Computed values

## amorphous HfO2 with 6.7 OH per nm², O atom (in CH2O; bonded to C, and to 2 Hf of the surface) of reacted HCHO (turned into CH3O2 (with OH from the slab, on Hf)), coverage 0.84 per nm²
PBEsol ΔSCF on r2SCAN+rVV10 geometries results
remark: not checked against measurements; one small patch, and a learned potential made the glass; other products may be lower
O 1s XPS chemical shift referenced to the O atom bonded to C in the free HCHO molecule: -3.79 eV

## amorphous SiO2 surface with an OH density of 4.1 nm⁻², reaction O-[C3H9Si]* + HfI4 → O-HfI3* + [C3H9Si]I at a full inhibitor layer of (dimethylamino)trimethylsilane (bound by SiMe3(NMe2) + H* → SiC3H9* + C2H7N; 2.8 per nm²), less one molecule per cell,, at a gas pressure of 10 Pa, in a 1.45 nm² simulation cell
transition-state theory on ωB97M-V//r2SCAN+rVV10 results
remark: not checked against measurements; an unconfirmed saddle; one patch of a glass that a learned potential made; the slab has a lower form; with estimated vibrations
log10 of the forward rate constant from the adsorbed state (s⁻¹) at 250 °C: -8.0

## c-boron nitride, iron interstitial (Fe_{i}), defects of charge +2, ignoring scattering from mobile carriers
HSE06 (partly with r2SCAN force constants) + T-matrix and Boltzmann transport results
remark: the same calculation in r2SCAN missed its lab check on dopants that give free carriers; the defect's scattering is probably a little low; rough, as it's largely extrapolated to long waves; from a small supercell, whose images affect the defect strongly; rough, as a distortion around the defect is nearly unstable
κ_lat(300 K) at a defect concentration of 1×10²¹ cm⁻³: 42.5 W/m-K

## β-ZrF4(100) + 1 ZrF4 unit, ligand transfer F* + SiCl4 → Cl* + SiFCl3, which hands Cl to the added Zr atom (originally bonded to 6 F), 1.54 nm² surface cell
r2SCAN+rVV10 results
remark: not checked against measurements
ΔE_ads before reaction (negative if bound): -0.46 eV
reaction energy at infinite separation of both reactants and products: -0.27 eV
ΔE_rxn (separated reactants → adsorbed products, before desorption): -0.76 eV
desorption energy (E_des) of the gas-phase product: 0.49 eV

## t-phase ZrO2 (P42/nmc) with 12.5% Gd (cation-site basis) and 3.12% compensating O vacancies (O-site basis), no applied stress, one SQS realization with cell contents Zr28Gd4O62
DFT-r2SCAN results
remark: not checked against measurements; the tetragonal cell is distorted, and is tetragonal only on average
shortest cell edge in the pseudocubic setting: 5.152 angstrom
second-longest pseudocubic lattice parameter: 5.153 angstrom
longest pseudocubic lattice constant: 5.185 angstrom

## rutile germania, phosphorus incorporated on the germanium sublattice (P_{Ge}), charge state +1, free-carrier scattering neglected, defect concentration 1 × 10²⁰ cm⁻³, T = 300 K, RTA
HSE06 (partly with r2SCAN force constants) + T-matrix and Boltzmann transport results
remark: the same calculation in r2SCAN missed its lab check on dopants that give free carriers; the defect's scattering is probably a little low
50% accumulation frequency of the lattice thermal conductivity: 3.7 THz
phonon mean free path at 50% cumulative thermal conductivity: 73 nm

## (Mg, Si)-codoped w-GaN with Mg on 8.33% and Si on 8.33% of cation sites, (0001) film, equibiaxial strain 0%, one SQS realization, cell contents Ga40Mg4Si4N48
r2SCAN+rVV10 results
mean in-plane Born effective charge of N (plane normal to c): -2.61 e
average Born effective charge of N, ∥ c: -2.74 e

## N on O's site in amorphous Ga-Zn oxide (Ga:Zn = 1:2), at an O site originally bonded to Ga at 1.86 Å, Ga at 1.87 Å, Zn at 2.00 Å, Fermi level at the conduction band minimum, against ½N2 and ½O2
HISS results
remark: a learned potential made the glass; not checked against measurements, and a related check on crystals missed; a single hole may be bound too weakly; one site in one model
E_f (q = 0): 4.59 eV

## amorphous oxide with a metal composition of In:Ga:Zn = 3:2:1, In atom (with a share of the trapped electrons; neighbours O at 2.11, 2.14, 2.28 and 2.57 Å; nearest metal In at 2.87 Å; 2.08 Å from the defect) at an O vacancy (charge 0; the missing O was bonded to 2 In and 2 Ga; nearest metals In at 2.1 Å, In at 2.1 Å, Ga at 2.1 Å, Ga at 2.4 Å and In at 3.5 Å)
HSE06 on r2SCAN geometries results
remark: such values missed their lab check, which had only other elements; a learned potential made the glass
QCC C_Q for In-115: -372 MHz
quadrupolar asymmetry parameter η_Q: 0.16

## bare Si(001)-2×1, band of the Sb-H stretch of SbH2 bonded to Si (the higher in wavenumber of 2 such; one mode per cell) at the reacting site after the step SbH3(g) → SbH2* + H* (at the two atoms of one dimer (bare Si and bare Si)), cell area 2.4 nm²
rev-vdW-DF2 results
remark: the product may have lower forms
harmonic frequency: 1823 cm^-1

## cyclo-C(CH3)CH2CH2CH2CH adsorbed on Ir(111)
r2SCAN+rVV10//rev-vdW-DF2 results
remark: the same calculation in rev-vdW-DF2 missed its lab check
ΔE_ads (negative for stable adsorption): -1.75 eV
formation energy referenced to gas-phase CH4 and H2: 4.19 eV

## a-Na2Si2O5, reaction Na-O + H2O → Na-OH + H-O of one molecule with one Na-O bond, at one 2.2 Å bond picked for a low transition state and for a low product, with the attacked Na bonded to 3 O, and the leaving O to 1 Si and 2 Na at angles of 87° and 145° to the bond
rev-vdW-DF2 on r2SCAN+rVV10 geometries results
remark: barely checked against measurements; a learned potential made the glass; other bonds change too; probably about 0.2 eV too low, to judge by coupled cluster on molecules; the search is unsure in glasses with a metal; the product is barely a minimum
TS energy (relative to the isolated molecule and bare glass): -0.90 eV
reaction barrier measured from the molecule's most stable state beside the bond: 0.21 eV